Relaxed structures from a DFT study of B on Ga's site at the As core of the Lomer edge dislocation in GaAs (F-43m)

They can include metastable forms and reference structures, such as a clean host or a free molecule. Learned potentials proposed many of the starting structures, and made any amorphous part.

The defect in the dipole's cell (As280BGa279, charge +2), relaxed in r2SCAN:
560
Lattice="19.9079 -20.1493 -2.0116 19.9108 20.1493 1.9971 0 0 16.0337" pbc="T T T"
Ga 19.944 -18.002 -0.008
As 22.038 -16.565 -0.013
As 18.064 -16.51 -0.012
Ga 20.438 -12.252 -0.01
Ga 24.434 -12.286 -0.012
Ga 16.54 -12.143 -0.006
Ga 12.585 -12.033 0.037
As 26.513 -10.885 -0.012
As 18.526 -10.755 -0.008
As 22.453 -10.815 -0.012
As 10.618 -10.66 -0.007
As 14.599 -10.72 0.018
Ga 8.622 -6.67 0
Ga 12.603 -6.671 -0.009
Ga 16.506 -6.569 -0.01
Ga 20.381 -6.478 -0.01
Ga 24.389 -6.466 -0.012
Ga 28.475 -6.374 -0.012
Ga 32.581 -6.375 -0.012
As 10.616 -5.362 -0.004
As 6.716 -5.224 0
As 14.513 -5.223 -0.007
As 18.363 -5.042 -0.009
As 22.327 -5.026 -0.01
As 26.365 -4.968 -0.013
As 34.689 -4.97 -0.014
As 30.528 -4.847 -0.014
Ga 9.39 -1.242 -0.005
Ga 11.825 -1.245 -0.002
Ga 5.542 -0.824 -0.002
Ga 15.68 -0.824 -0.005
Ga 1.532 -0.743 -0.001
Ga 19.699 -0.744 -0.006
Ga 23.739 -0.695 -0.007
Ga 37.317 -0.694 -0.014
Ga 27.839 -0.578 0.006
Ga 33.218 -0.578 0.003
As 19.549 -19.403 1.995
Ga 18.245 -15.093 1.993
Ga 22.239 -15.141 1.992
As 20.298 -13.676 1.992
As 24.336 -13.742 1.991
As 16.411 -13.517 1.994
Ga 18.539 -9.361 1.993
Ga 22.464 -9.368 1.992
Ga 26.506 -9.394 1.992
Ga 10.616 -9.323 1.999
Ga 14.629 -9.339 1.993
As 8.607 -8.01 2.003
As 12.629 -8.01 1.995
As 16.579 -7.939 1.994
As 20.478 -7.9 1.994
As 24.47 -7.927 1.992
As 28.515 -7.873 1.992
Ga 10.604 -4.033 2
Ga 6.83 -3.863 2.006
Ga 14.388 -3.862 1.995
Ga 18.167 -3.63 1.995
Ga 22.141 -3.596 1.995
Ga 26.231 -3.515 1.991
Ga 34.825 -3.515 1.989
Ga 30.53 -3.357 1.993
As 8.782 -2.517 1.997
As 12.438 -2.519 2.005
As 5.107 -2.215 2.001
As 16.118 -2.214 2
As 20.054 -2.149 1.997
As 24.066 -2.114 1.995
As 36.987 -2.114 1.989
As 28.23 -2.014 1.991
As 32.825 -2.014 1.988
Ga 8.182 1.906 1.999
Ga 13.038 1.904 2.004
Ga 4.05 2.098 2.001
Ga 17.177 2.094 2.001
Ga 21.198 2.146 2
Ga 25.14 2.206 1.999
Ga 35.917 2.208 1.99
Ga 28.823 2.75 2.046
Ga 32.234 2.751 2.045
As 10.614 3.102 2.001
As 6.238 3.463 1.998
As 14.99 3.456 2.005
As 19.103 3.579 2.003
As 23.081 3.636 2
As 26.772 3.944 1.999
As 34.285 3.944 1.993
Ga 8.602 7.718 2
Ga 12.633 7.718 2.001
Ga 16.707 7.86 2.003
Ga 20.704 7.893 2.004
Ga 24.605 8.006 2.003
Ga 28.562 8.116 2.038
As 10.618 9.242 2
As 14.631 9.262 2.001
As 18.689 9.329 2.003
As 22.617 9.39 2.003
As 26.548 9.429 2.026
Ga 24.634 13.577 2
Ga 16.757 13.682 1.999
Ga 20.762 13.669 2
As 18.817 15.122 1.998
As 22.778 15.104 1.997
As 30.528 4.408 2.225
Ga 19.945 -18.002 3.998
As 22.038 -16.565 3.996
As 18.065 -16.51 3.998
Ga 20.438 -12.252 3.994
Ga 24.434 -12.286 3.995
Ga 16.54 -12.142 3.993
Ga 12.585 -12.033 3.957
As 26.512 -10.885 3.996
As 18.526 -10.755 3.995
As 22.453 -10.815 3.995
As 10.618 -10.66 4.005
As 14.599 -10.72 3.97
Ga 8.622 -6.67 4.007
Ga 12.603 -6.671 3.998
Ga 16.506 -6.57 3.997
Ga 20.381 -6.478 3.998
Ga 24.389 -6.467 3.997
Ga 28.474 -6.376 3.997
Ga 32.582 -6.377 3.997
As 10.616 -5.362 4.005
As 6.716 -5.224 4.008
As 14.513 -5.223 4.001
As 18.363 -5.042 4
As 22.327 -5.026 3.999
As 26.365 -4.968 3.998
As 34.689 -4.969 3.996
As 30.528 -4.85 3.997
Ga 9.39 -1.242 4.005
Ga 11.825 -1.245 4.007
Ga 5.542 -0.824 4.006
Ga 15.68 -0.824 4.003
Ga 1.533 -0.745 4.007
Ga 19.698 -0.745 4.002
Ga 23.737 -0.698 4
Ga 37.318 -0.697 3.993
Ga 27.823 -0.626 3.998
Ga 33.235 -0.625 3.995
As 7.74 0.522 4.002
As 13.484 0.518 4.01
As 3.668 0.694 4.004
As 17.561 0.691 4.006
As 21.593 0.745 4.003
As 25.632 0.819 4.001
As 35.424 0.821 3.993
As 29.286 1.337 3.997
As 31.771 1.338 3.996
Ga 10.616 4.633 4.005
Ga 6.398 4.909 4.003
Ga 14.831 4.904 4.008
Ga 18.9 5.004 4.006
Ga 22.899 5.054 4.004
Ga 26.773 5.319 3.999
Ga 34.285 5.319 3.994
B 30.529 5.551 3.996
As 8.579 6.21 4.004
As 12.653 6.21 4.006
As 16.804 6.402 4.008
As 20.845 6.468 4.006
As 24.735 6.631 4.002
As 28.771 6.688 3.998
As 32.287 6.688 3.995
Ga 10.619 10.748 4.005
Ga 14.639 10.755 4.005
Ga 18.68 10.777 4.006
Ga 22.603 10.785 4.005
Ga 26.515 10.81 4.002
As 16.674 12.22 4.004
As 20.665 12.245 4.004
As 24.564 12.208 4.003
As 12.63 12.275 4.004
Ga 22.971 16.517 4.002
Ga 19.003 16.553 4.002
As 21.087 17.999 4
As 30.528 4.409 5.768
Ga 28.823 2.75 5.948
Ga 32.234 2.751 5.947
As 19.549 -19.402 6.003
Ga 18.292 -15.094 6.001
Ga 22.26 -15.142 6
As 20.329 -13.672 6
As 24.349 -13.74 5.999
As 16.478 -13.513 6.001
Ga 14.613 -9.363 5.979
Ga 18.537 -9.363 5.998
Ga 22.462 -9.369 5.999
Ga 26.506 -9.394 6.001
Ga 10.616 -9.324 6.01
As 8.607 -8.014 6.01
As 12.629 -8.015 6.002
As 16.566 -7.954 5.992
As 20.476 -7.902 6.001
As 24.47 -7.927 6.001
As 28.515 -7.873 6.002
Ga 10.604 -4.034 6.009
Ga 6.83 -3.864 6.014
Ga 14.388 -3.863 6.003
Ga 18.167 -3.631 6.004
Ga 22.141 -3.596 6.004
Ga 26.231 -3.515 6.005
Ga 34.825 -3.515 6.003
Ga 30.53 -3.357 6.001
As 8.782 -2.519 6.006
As 12.437 -2.52 6.014
As 5.107 -2.216 6.01
As 16.118 -2.214 6.008
As 20.054 -2.149 6.006
As 24.066 -2.114 6.005
As 36.987 -2.114 5.998
As 28.23 -2.014 6.006
As 32.825 -2.014 6.003
Ga 8.182 1.906 6.007
Ga 13.038 1.904 6.012
Ga 4.05 2.097 6.008
Ga 17.177 2.094 6.009
Ga 21.198 2.145 6.006
Ga 25.14 2.206 6.004
Ga 35.917 2.208 5.995
As 10.614 3.102 6.009
As 6.238 3.463 6.006
As 14.99 3.456 6.013
As 19.103 3.579 6.011
As 23.08 3.636 6.009
As 26.772 3.944 6
As 34.285 3.944 5.995
Ga 8.602 7.718 6.008
Ga 12.633 7.718 6.009
Ga 16.708 7.859 6.01
Ga 20.705 7.893 6.008
Ga 24.605 8.006 6.002
Ga 28.562 8.116 5.958
As 10.618 9.242 6.009
As 14.631 9.262 6.009
As 18.69 9.329 6.01
As 22.617 9.39 6.006
As 26.548 9.429 5.978
Ga 24.634 13.577 6.008
Ga 16.757 13.681 6.008
Ga 20.762 13.669 6.008
As 18.817 15.122 6.006
As 22.778 15.104 6.006
Ga 30.529 5.576 7.903
Ga 19.949 -18.003 8.007
As 22.043 -16.565 8.004
As 18.074 -16.508 8.006
Ga 24.439 -12.285 8.004
Ga 20.448 -12.249 8.004
Ga 16.553 -12.139 8.005
Ga 12.629 -11.982 8.007
As 26.515 -10.884 8.006
As 18.537 -10.751 8.005
As 22.46 -10.812 8.005
As 10.618 -10.668 8.011
As 14.636 -10.682 8.003
Ga 8.62 -6.675 8.016
Ga 12.605 -6.675 8.006
Ga 16.502 -6.579 7.998
Ga 20.38 -6.48 8.005
Ga 24.389 -6.467 8.007
Ga 28.475 -6.375 8.006
Ga 32.581 -6.375 8.006
As 10.616 -5.369 8.012
As 6.716 -5.227 8.016
As 14.512 -5.225 8.008
As 18.359 -5.048 8.004
As 22.326 -5.026 8.007
As 26.364 -4.969 8.008
As 34.69 -4.97 8.007
As 30.528 -4.847 8.008
Ga 9.39 -1.244 8.014
Ga 11.825 -1.246 8.016
Ga 5.542 -0.825 8.014
Ga 15.68 -0.825 8.011
Ga 1.533 -0.745 8.015
Ga 19.698 -0.745 8.01
Ga 23.738 -0.695 8.008
Ga 37.317 -0.694 8.001
Ga 27.839 -0.579 7.991
Ga 33.219 -0.578 7.987
As 7.741 0.522 8.01
As 13.484 0.517 8.018
As 3.669 0.694 8.012
As 17.561 0.691 8.014
As 21.593 0.746 8.011
As 25.629 0.827 8.009
As 35.427 0.829 8
As 29.288 1.413 7.967
As 31.768 1.413 7.966
Ga 10.616 4.633 8.013
Ga 6.406 4.908 8.011
Ga 14.823 4.904 8.016
Ga 18.88 5.003 8.015
Ga 22.852 5.052 8.012
Ga 26.683 5.312 8.005
Ga 34.374 5.313 8
As 8.583 6.211 8.012
As 12.65 6.21 8.014
As 16.792 6.403 8.016
As 20.814 6.472 8.015
As 24.668 6.635 8.009
As 28.524 6.84 7.999
As 32.533 6.84 7.995
Ga 10.619 10.748 8.013
Ga 14.64 10.755 8.013
Ga 18.681 10.777 8.013
Ga 22.606 10.783 8.01
Ga 26.53 10.786 7.988
As 16.675 12.22 8.013
As 20.667 12.244 8.011
As 24.576 12.193 8.001
As 12.631 12.275 8.013
Ga 22.97 16.517 8.01
Ga 19.003 16.553 8.011
As 21.087 17.999 8.008
As 19.551 -19.403 10.01
Ga 18.297 -15.093 10.01
Ga 22.263 -15.142 10.009
As 20.333 -13.671 10.009
As 24.351 -13.74 10.008
As 16.482 -13.512 10.011
Ga 18.543 -9.361 10.01
Ga 22.467 -9.366 10.01
Ga 26.508 -9.392 10.01
Ga 10.616 -9.329 10.016
Ga 14.633 -9.337 10.01
As 8.606 -8.015 10.021
As 12.629 -8.015 10.012
As 16.583 -7.937 10.011
As 20.481 -7.899 10.011
As 24.473 -7.924 10.012
As 28.516 -7.871 10.012
Ga 10.605 -4.039 10.016
Ga 6.828 -3.866 10.022
Ga 14.39 -3.865 10.011
Ga 18.164 -3.638 10.012
Ga 22.141 -3.596 10.011
Ga 26.238 -3.502 10.006
Ga 34.818 -3.502 10.004
Ga 30.53 -3.343 10.007
As 8.782 -2.522 10.014
As 12.437 -2.524 10.022
As 5.106 -2.217 10.018
As 16.118 -2.216 10.016
As 20.051 -2.154 10.014
As 24.066 -2.111 10.012
As 36.987 -2.111 10.006
As 28.237 -1.99 10
As 32.819 -1.989 9.997
Ga 8.183 1.906 10.015
Ga 13.036 1.903 10.02
Ga 4.053 2.097 10.017
Ga 17.174 2.093 10.017
Ga 21.193 2.144 10.015
Ga 25.135 2.212 10.014
Ga 35.923 2.214 10.005
Ga 28.801 2.707 10.002
Ga 32.256 2.707 10.001
As 10.614 3.102 10.018
As 6.241 3.463 10.014
As 14.988 3.456 10.022
As 19.098 3.579 10.02
As 23.071 3.639 10.017
As 26.771 3.944 10.011
As 34.285 3.945 10.006
As 30.528 4.309 9.962
Ga 8.603 7.718 10.017
Ga 12.632 7.718 10.018
Ga 16.703 7.86 10.02
Ga 20.695 7.896 10.018
Ga 24.592 8.009 10.014
Ga 28.518 8.166 10.009
As 10.618 9.243 10.018
As 14.628 9.264 10.019
As 18.682 9.332 10.02
As 22.606 9.394 10.017
As 26.511 9.467 10.011
Ga 24.638 13.568 10.008
Ga 16.758 13.681 10.018
Ga 20.763 13.667 10.015
As 18.818 15.121 10.015
As 22.782 15.098 10.01
Ga 19.949 -18.004 12.015
As 22.043 -16.565 12.012
As 18.074 -16.508 12.013
Ga 24.439 -12.285 12.013
Ga 20.448 -12.25 12.014
Ga 16.553 -12.139 12.016
Ga 12.629 -11.982 12.02
As 26.516 -10.884 12.014
As 18.537 -10.752 12.015
As 22.46 -10.813 12.013
As 10.618 -10.668 12.02
As 14.636 -10.682 12.019
Ga 8.62 -6.674 12.025
Ga 12.605 -6.675 12.016
Ga 16.502 -6.578 12.023
Ga 20.381 -6.479 12.016
Ga 24.393 -6.459 12.015
Ga 28.476 -6.369 12.014
Ga 32.579 -6.369 12.014
As 10.616 -5.368 12.022
As 6.716 -5.226 12.026
As 14.513 -5.225 12.019
As 18.36 -5.047 12.021
As 22.327 -5.024 12.017
As 26.37 -4.956 12.015
As 34.684 -4.957 12.013
As 30.528 -4.838 12.014
Ga 9.39 -1.244 12.02
Ga 11.825 -1.247 12.022
Ga 5.543 -0.825 12.022
Ga 15.679 -0.825 12.019
Ga 1.534 -0.746 12.022
Ga 19.697 -0.746 12.017
Ga 23.738 -0.694 12.017
Ga 37.318 -0.693 12.01
Ga 27.834 -0.601 12.015
Ga 33.224 -0.6 12.012
As 7.741 0.521 12.018
As 13.484 0.517 12.026
As 3.67 0.694 12.021
As 17.56 0.691 12.022
As 21.591 0.745 12.019
As 25.629 0.826 12.018
As 35.427 0.828 12.009
As 29.286 1.374 12.014
As 31.77 1.374 12.013
Ga 10.616 4.633 12.022
Ga 6.407 4.908 12.019
Ga 14.822 4.903 12.024
Ga 18.877 5.003 12.023
Ga 22.848 5.054 12.021
Ga 26.677 5.312 12.016
Ga 34.38 5.313 12.011
Ga 30.529 5.576 12.013
As 8.584 6.211 12.021
As 12.649 6.21 12.023
As 16.79 6.403 12.025
As 20.81 6.473 12.023
As 24.664 6.636 12.019
As 28.521 6.838 12.015
As 32.536 6.838 12.011
Ga 10.619 10.75 12.022
Ga 14.637 10.756 12.023
Ga 18.677 10.779 12.024
Ga 22.6 10.785 12.022
Ga 26.51 10.812 12.019
As 16.671 12.223 12.024
As 20.662 12.246 12.021
As 24.56 12.209 12.02
As 12.629 12.278 12.023
Ga 22.974 16.509 12.018
Ga 19.003 16.553 12.018
As 21.09 17.995 12.016
As 19.548 -19.401 14.02
Ga 18.292 -15.095 14.018
Ga 22.26 -15.142 14.017
As 20.329 -13.672 14.017
As 24.349 -13.74 14.016
As 16.478 -13.513 14.021
Ga 14.614 -9.363 14.041
Ga 18.537 -9.363 14.021
Ga 22.463 -9.368 14.018
Ga 26.506 -9.392 14.018
Ga 10.616 -9.325 14.022
As 8.607 -8.014 14.031
As 12.629 -8.015 14.023
As 16.567 -7.953 14.03
As 20.476 -7.901 14.02
As 24.471 -7.925 14.017
As 28.515 -7.871 14.017
Ga 10.604 -4.034 14.024
Ga 6.829 -3.864 14.031
Ga 14.389 -3.863 14.02
Ga 18.168 -3.63 14.021
Ga 22.143 -3.594 14.021
Ga 26.239 -3.501 14.024
Ga 34.817 -3.502 14.022
Ga 30.53 -3.343 14.021
As 8.782 -2.518 14.022
As 12.437 -2.52 14.03
As 5.106 -2.215 14.027
As 16.118 -2.214 14.025
As 20.055 -2.148 14.023
As 24.067 -2.11 14.021
As 36.986 -2.11 14.015
As 28.237 -1.989 14.03
As 32.819 -1.989 14.027
Ga 8.183 1.905 14.023
Ga 13.036 1.903 14.028
Ga 4.053 2.096 14.025
Ga 17.174 2.093 14.026
Ga 21.193 2.144 14.023
Ga 25.135 2.212 14.022
Ga 35.923 2.214 14.013
Ga 28.801 2.707 14.025
Ga 32.256 2.707 14.025
As 10.614 3.102 14.026
As 6.241 3.462 14.022
As 14.988 3.455 14.03
As 19.098 3.579 14.028
As 23.071 3.638 14.024
As 26.771 3.944 14.021
As 34.286 3.945 14.015
Ga 8.603 7.718 14.026
Ga 12.632 7.718 14.027
Ga 16.703 7.86 14.028
Ga 20.695 7.895 14.028
Ga 24.592 8.009 14.025
Ga 28.518 8.166 14.022
As 10.618 9.243 14.026
As 14.628 9.263 14.027
As 18.683 9.331 14.028
As 22.606 9.394 14.027
As 26.511 9.467 14.027
Ga 24.638 13.568 14.034
Ga 16.753 13.689 14.026
Ga 20.762 13.668 14.026
As 18.817 15.123 14.024
As 22.782 15.099 14.027
As 30.528 4.309 14.064
As 7.74 0.523 16.027
As 13.484 0.518 16.035
As 3.668 0.695 16.03
As 17.561 0.692 16.031
As 21.594 0.747 16.029
As 25.629 0.828 16.027
As 35.427 0.829 16.018
Ga 10.616 4.633 16.03
Ga 6.406 4.908 16.028
Ga 14.823 4.903 16.033
Ga 18.88 5.003 16.031
Ga 22.852 5.052 16.029
Ga 26.683 5.312 16.027
Ga 34.374 5.312 16.021
As 8.583 6.211 16.03
As 12.65 6.21 16.031
As 16.792 6.403 16.033
As 20.814 6.471 16.032
As 24.668 6.635 16.029
As 28.524 6.84 16.032
As 32.533 6.84 16.027
Ga 10.619 10.749 16.03
Ga 14.639 10.756 16.03
Ga 18.68 10.778 16.031
Ga 22.606 10.784 16.033
As 16.674 12.221 16.028
As 20.667 12.244 16.03
As 24.576 12.193 16.039
As 12.63 12.277 16.029
Ga 22.97 16.518 16.027
Ga 19.002 16.555 16.028
As 21.086 18 16.025
As 29.288 1.413 16.061
As 31.768 1.413 16.06
Ga 30.529 5.576 16.123
Ga 26.53 10.786 16.05
